Simulation summary

crystal; case; method; result
initially clean Al(111) with 29.0 H atoms added per nm²; recoil ejection of Al from the surface, kick along the outward normal to the Al atom, which has 6 Al-H and 1 Al-Al bonds to the surface and lies 1.93 Å below the highest atom, 0.83 nm² cell at 0 K, one trajectory after a recoil of 6.317 eV, the departing fragment being the kicked atoms with any ligands that hung on them, less any that have broken away; r2SCAN molecular dynamics; "sphere-projected magnetic moment of the leaving fragment at 8.21 fs 0.00 Bohr magnetons; sphere-projected magnetic moment of the leaving fragment at 17.69 fs 0.00 Bohr magnetons; sphere-projected magnetic moment of the leaving fragment at 27.1 fs 0.00 Bohr magnetons; sphere-projected magnetic moment of the leaving fragment at 37.51 fs 0.00 Bohr magnetons; sphere-projected magnetic moment of the leaving fragment at 48.7 fs 0.00 Bohr magnetons; sphere-projected magnetic moment of the leaving fragment at 65.25 fs 0.00 Bohr magnetons"
initially bare monoclinic HfO2(-111), then modified (O replaced by 2 F: 1.5 per nm²); recoil ejection of HfF from the surface, kick along the outward normal to the group HfF as a whole with ligands that it shared with its neighbours, which has 6 Hf-O and 1 F-Hf bonds to the surface and whose Hf lies 1.93 Å below the highest atom, 1.31 nm² cell at 0 K, one trajectory after a recoil of 25.41 eV, the departing fragment being the kicked atoms with any ligands that hung on them, less any that have broken away; r2SCAN molecular dynamics; "sphere-projected magnetic moment of the leaving fragment at 90.25 fs 0.00 Bohr magnetons; sphere-projected magnetic moment of the leaving fragment at 108.13 fs 0.00 Bohr magnetons; sphere-projected magnetic moment of the leaving fragment at 130.89 fs 0.00 Bohr magnetons; sphere-projected magnetic moment of the leaving fragment at 155.18 fs 0.00 Bohr magnetons; sphere-projected magnetic moment of the leaving fragment at 177.11 fs 0.02 Bohr magnetons; sphere-projected magnetic moment of the leaving fragment at 205.31 fs 0.03 Bohr magnetons"